DFT results

According to PBEsol, Co4Si (I4/m, No. 87) has a transverse speed of sound in a polycrystal of 3.123 km/s and an elastic Debye temperature of 480.1 K.

According to PBEsol, Cs2Na3LiSbAs (Pm, No. 6) has a transverse speed of sound in a polycrystal of 1.457 km/s and an elastic Debye temperature of 149.5 K.

According to PET-OMAD-S (machine-learned potential), BeRuTi2 (P4/mmm) has a transverse speed of sound in a polycrystal of 3.163 km/s and an elastic Debye temperature of 443.2 K.

According to PBEsol, ordered Sc0.625Al0.375N (Pmmm, No. 47) has a transverse speed of sound in a polycrystal of 6.285 km/s and an elastic Debye temperature of 951.7 K.